amorphous InGaZnO4 (cooled at 3 K/ps), O atom (bonded to 3 Ga; 2.91 Å from the defect) at an O vacancy (charge +2; the missing O was bonded to 3 In; nearest metals In at 1.9 Å, In at 2.3 Å, In at 2.3 Å, Ga at 3.0 Å and Ga at 3.5 Å) by DFT (r2SCAN) (remark: such values missed their lab check; a learned potential made the glass) => ¹⁷O QCC (C_Q) 5.12 MHz, EFG tensor asymmetry 0.59